DFT results

| crystal | space group | method | Ru orbital magnetic moment (spin quantization axis along a) [Bohr magnetons] |
|---|---|---|---|
| IrRuCoTa | Pmmm, orthorhombic | r2SCAN + SOC | 0.002 |